Calculated properties

Formula, Space group, Case, Method, Remark, Result
NiZn, -, "thin film exposing the (110) face, about 12 Å thick, with Li for the outermost Zn", DFT (PBE), doubtful, electronic density of states near the Fermi level (within about 0.2 eV) 0.504 states/eV per atom
CrFe₂ (101̄0), P3̄m1, 6.9 Å film, DFT (PBEsol), -, electronic density of states near the Fermi level (within about 0.2 eV) 1.290 states/eV per atom; spin polarization ratio near the Fermi energy 0.64 %; highest spin moment of any atom 2.263 μ_B
hcp Ag, -, -, DFT (PBE), -, electronic density of states near the Fermi level (within about 0.2 eV) 0.285 states/eV per atom; mean Fermi velocity ⟨v_F⟩ 13.17 10⁵ m/s
InSn, C2/m, -, AM05, -, electronic density of states near the Fermi level (within about 0.2 eV) 0.455 states/eV per atom; mean Fermi velocity ⟨v_F⟩ 10.22 10⁵ m/s